At the RPBE//r²SCAN+rVV10 level, the reaction GeH3Cl(g) → GeH3* + Cl* (dissociative adsorption) at neighbouring atoms of two dimers in one row (bare Si and bare Si) on otherwise hydrogen-covered silicon (001)-(2×1) surface (2.36 nm² cell) (remark: not checked against measurements) shows a binding energy before reaction (negative if bound) of 0.07 eV and a reaction energy relative to the separated reactants of -2.36 eV.
At the RPBE//r²SCAN+rVV10 level, the etch step Cl2(g) → Cl (on a further Ge) + Cl (on the site's own Ge and its neighbour Ge), with the surface's Ge-Ge and Ge-Ge parted (the first reaction of Cl2 near the Ge-Ge back bond of (*Ge)(*GeH)2GeCl) on mono-H-terminated Ge(110), one H per top-layer Ge (1.36 nm² cell) (remark: not checked against measurements) shows an initial-state adsorption energy E_ads (negative values indicate binding) of 0.10 eV and a reaction energy from the separated reactants to the product of -0.17 eV.